{"formula": "Co₄Ge₂LaSc₃Si₂", "sg": "#107", "case": "-3% biaxial (001) strain at constant perpendicular cell length", "xc": "DFT (r2SCAN)", "mean distance to the nearest neighbour [Å]": 2.440, "shortest distance from Si to its first shell of neighbours [Å]": 2.254, "longest distance from Si to its first shell of neighbours [Å]": 2.284}
{"formula": "Nb2WReS8", "sg": "Pmm2", "case": "on the lattice of Nb2WReSe8", "xc": "r²SCAN+rVV10", "mean distance to the nearest neighbour [Å]": 2.463, "mean distance from the S site to its 3 nearest neighbours [Å]": 2.470}
{"formula": "Co₅Cu₂Ru", "sg": "#71", "case": "sheared by +1.5% between the [001] and [100] axes", "xc": "DFT (r2SCAN)", "mean distance to the nearest neighbour [Å]": 2.524, "shortest distance from Ru to its first shell of neighbours [Å]": 2.524, "longest distance from Ru to its first shell of neighbours [Å]": 2.558}
{"formula": "tetradymite-type Sb₂SeTe₂", "case": "sheared by +3.6% between the [11̄00] and [0001] axes", "xc": "HSE06+D3", "mean distance to the nearest neighbour [Å]": 2.963, "shortest distance from Se to its first shell of neighbours [Å]": 2.988, "longest distance from Se to its first shell of neighbours [Å]": 2.996}